Simulation summary

Compound & System & Method & Remark & Result \\
\hline
freestanding (011)-oriented HfO2 thin film 8 cation layers thick, cut from the ferroelectric orthorhombic Pca2_1 phase & polarized along c, with F⁻ adsorbates on the positive surface and fluorine substituted for oxygen on the negative, each at a coverage of 2 per 37 Å² & HSE06 on r2SCAN+rVV10 geometries & not checked against measurements; includes the effect of the field from its faces' net charge; it may have no barrier to the lower form; only metastable & slab excess energy over the bulk crystal and isolated HF and H2O at 0 K, divided by the combined area of both faces 0.757 J/m2; E_form referenced to monoclinic P21/c bulk and free molecular HF and H2O at 0 K 291.7 meV per cation \\
a free-standing (001) film of 6 cation layers cut from polar orthorhombic (Pca21) ZrO2 & polar axis c, at +3% biaxial strain, with 1 × (OH⁻ added on the positive face and H⁺ added on the negative face) per 28 Å² cell & one-shot HSE06 on r2SCAN+rVV10 orbitals and geometries & not checked against measurements; includes the effect of the field from its faces' net charge & excess energy per surface area (mean of both faces, relative to the equally strained crystal and free H2O at 0 K) 1.151 J/m²; energy relative to the bulk monoclinic (P21/c) phase without strain and free H2O at 0 K 482.4 meV per cation \\